DFT results

MACE-MPA-0 (machine-learned potential) run on Zn4CaSi3 (space group No. 123), neutral silicon vacancy (8-fold site), vs. pure elements, 32 atoms/cell finished: E_form = 0.25 eV
MS0 run on Ca2BN (space group No. 12), neutral interstitial calcium, vs. pure elements, 24 atoms/cell (remark: doubtful: it includes the strain energy of another functional's geometry) finished: E_form = 3.67 eV
DFT-PBEsol run on Ga2InAs3 (space group No. 25), neutral gallium vacancy (site 3 of 3), vs. pure elements, 24 atoms/cell (remark: doubtful) finished: E_form = 2.92 eV
DFT-HSE06 run on Ga6InP4As3 (space group No. 8), neutral phosphorus vacancy (site 2 of 4), vs. pure elements, 42 atoms/cell (remark: doubtful: it includes the strain energy of another functional's geometry) finished: E_form = 3.90 eV
MACE-MPA-0+D3(BJ) (machine-learned potential) run on ordered In0.5Al0.5BN2 (space group No. 25), neutral aluminum vacancy, vs. pure elements, 32 atoms/cell finished: E_form = 4.15 eV
DFT-r2SCAN run on Y3LaAs4 (space group No. 65), neutral interstitial arsenic, vs. pure elements, 48 atoms/cell finished: E_form = 2.81 eV
SOGGA run on CuRu6Ta5 (space group No. 71), neutral hydrogen interstitial, vs. pure elements, 24 atoms/cell (remark: doubtful: it includes the strain energy of another functional's geometry) finished: E_form = 0.24 eV
PET-MAD-S 1.6 (machine-learned potential) run on AlAg5 (space group No. 123), neutral interstitial aluminum, in the silver-rich limit, using a cell of 24 atoms finished: E_form = 2.59 eV
DFT-PBEsol run on Ta2VW3 (space group P4/mmm), neutral V-on-Ta antisite, 24-atom cell, from the pure elements finished: E_form = 0.22 eV
DFT-HSE06 run on Fe10ZrSi2 (space group No. 12), neutral nitrogen interstitial, vs. pure elements, 26 atoms/cell (remark: doubtful: it includes the strain energy of another functional's geometry) finished: E_form = 0.99 eV
TM run on Ti2NbSi3C6 (space group No. 156), neutral niobium vacancy, vs. pure elements, 48 atoms/cell (remark: doubtful: it includes the strain energy of another functional's geometry) finished: E_form = 3.99 eV
SOGGA run on Cd3HgSe3Te (space group P3m1), neutral Cd vacancy (site 2 of 3), 32-atom cell, from the pure elements (remark: doubtful: it includes the strain energy of another functional's geometry) finished: E_form = 2.76 eV
r²SCAN-L run on Ga2Ti6N (space group No. 123), neutral nitrogen vacancy, vs. pure elements, 36 atoms/cell (remark: doubtful: it includes the strain energy of another functional's geometry) finished: E_form = 3.86 eV
DFT-PBEsol run on Ni5Pt7 (space group No. 10), neutral nickel vacancy (next to 5 Ni and 7 Pt), in the platinum-rich limit, using a cell of 24 atoms (remark: doubtful: it relaxed to a cell whose proportions differ from the given one's by over 8%) finished: E_form = 1.29 eV
WC run on ordered Zr1.5Ti1.5Au (space group No. 25), neutral zirconium-on-gold antisite defect (site 1 of 2), vs. pure elements, 32 atoms/cell (remark: doubtful: it includes the strain energy of another functional's geometry) finished: E_form = 2.16 eV
DFT-r2SCAN run on Y2Ge2Bi (space group No. 127), neutral yttrium vacancy, vs. pure elements, 30 atoms/cell (remark: doubtful) finished: E_form = 2.34 eV
DFT-PBEsol run on Ru3Mn8Nb (space group No. 156), neutral manganese vacancy (site 1 of 4), vs. pure elements, 36 atoms/cell finished: E_form = 2.66 eV
PET-MAD-S 1.6 (machine-learned potential) run on RuMoWV (space group No. 216), neutral molybdenum vacancy, vs. pure elements, 32 atoms/cell finished: E_form = 2.63 eV
r²SCAN+rVV10 run on Ni4TiHf2Si4 (space group No. 71), neutral hafnium vacancy, vs. pure elements, 33 atoms/cell finished: E_form = 4.49 eV
DFT-PBEsol run on AuPd2 (space group No. 139), neutral palladium vacancy, in the palladium-rich limit, using a cell of 27 atoms finished: E_form = 1.35 eV
r²SCAN+SOC run on Rh4SrP3 (space group No. 123), neutral rhodium vacancy, vs. pure elements, 32 atoms/cell (remark: doubtful: it includes the strain energy of another functional's geometry) finished: E_form = 2.06 eV
BEEF-vdW run on Ni3Au2CuSn6 (space group P-31m), neutral Au interstitial, 36-atom cell, from the pure elements (remark: doubtful: it includes the strain energy of another functional's geometry) finished: E_form = 0.68 eV
DFT-PBEsol run on ordered SrAuP0.5As0.5 (space group No. 187), neutral lithium interstitial, vs. pure elements, 24 atoms/cell finished: E_form = 1.25 eV
r²SCAN+rVV10 run on Ni7Sn (space group Fm-3m), neutral N interstitial, 32-atom cell, Sn-rich finished: E_form = 0.23 eV
PBEsol+D3 run on Zn6S5Se (space group No. 21), neutral sulfur vacancy (site 3 of 3), vs. pure elements, 24 atoms/cell (remark: doubtful: it includes the strain energy of another functional's geometry) finished: E_form = 4.94 eV
mBEEF run on hP16-WB3, neutral tungsten vacancy (site 1 of 2), in the boron-rich limit, using a cell of 48 atoms (remark: doubtful: it includes the strain energy of another functional's geometry) finished: E_form = 4.76 eV
PET-OMat-S (machine-learned potential) run on Ge6STe5 (space group No. 1), neutral germanium vacancy (site 6 of 6), vs. pure elements, 24 atoms/cell finished: E_form = 0.34 eV
r²SCAN+SOC run on ordered In0.5Ga0.5As0.5Sb0.5 (space group No. 31), neutral antimony-on-arsenic antisite defect, vs. pure elements, 32 atoms/cell (remark: doubtful: it includes the strain energy of another functional's geometry) finished: E_form = 0.33 eV
DFT-PBEsol run on Cu2STe (space group I-42d), neutral S-on-Te antisite, 32-atom cell, from the pure elements finished: E_form = -0.32 eV
DFT-PBEsol run on Al2CuAu4Mg (space group No. 166), neutral oxygen interstitial, vs. pure elements, 32 atoms/cell finished: E_form = -2.10 eV
PET-OMat-S (machine-learned potential) run on YRu2GeP (space group I4mm), neutral Ge vacancy, 25-atom cell, from the pure elements finished: E_form = 3.30 eV
DFT-HSE06 run on Zn2SnSiN4 (space group I-4), neutral Sn-on-Zn antisite (site 1 of 2), 40-atom cell, from the pure elements (remark: doubtful: it includes the strain energy of another functional's geometry) finished: E_form = 4.17 eV